DFT results

Calculations on (H3O)I·2H2O [Cc, No. 9] with r2SCAN + SOC yield a SOC-corrected r2SCAN band gap of 3.97 eV. Calculations on AgY3Ca3Te8 [R-3m, No. 166] with r2SCAN + SOC yield a SOC-corrected r2SCAN band gap of 0.09 eV. In experiments on CdCu2SiS4 (Pmn21), the band gap is 2.45 eV (orthorhombic). With r2SCAN + SOC, we obtain for CdCu2SiS4 [Pmn2_1, No. 31] a SOC-corrected r2SCAN band gap of 1.43 eV. With r2SCAN + SOC, we obtain for Cs4HBr2F [P2/m, No. 10] a SOC-corrected r2SCAN band gap of 3.64 eV. With r2SCAN + SOC, we obtain for C19H16BrNO [P21] a SOC-corrected r2SCAN band gap of 2.06 eV. In experiments on ZnSb (Pbca), the band gap is 0.5 eV (298 K). Calculations on zinc monoantimonide [P2_1/c, No. 14] with r2SCAN + SOC yield a SOC-corrected r2SCAN band gap of 0.19 eV. Calculations on Li2CaH4 [I41/amd] with r2SCAN + SOC yield a SOC-corrected r2SCAN band gap of 2.64 eV. Calculations on InAuSe2 [I-42m, No. 121] with r2SCAN + SOC yield a SOC-corrected r2SCAN band gap of 1.71 eV. Calculations on In2TlCs3Br6 [C2/m, No. 12] with r2SCAN + SOC yield a SOC-corrected r2SCAN band gap of 2.73 eV. With r2SCAN + SOC, we obtain for barium hexachloroplatinate(IV) [R-3m, No. 166] a SOC-corrected r2SCAN band gap of 1.73 eV. Calculations on C14H9ClF2O2S [P-1, No. 2] with r2SCAN + SOC yield a SOC-corrected r2SCAN band gap of 3.48 eV. Calculations on LiSGaF (LiSrGaF6) [P-31c] with r2SCAN + SOC yield a SOC-corrected r2SCAN band gap of 7.50 eV.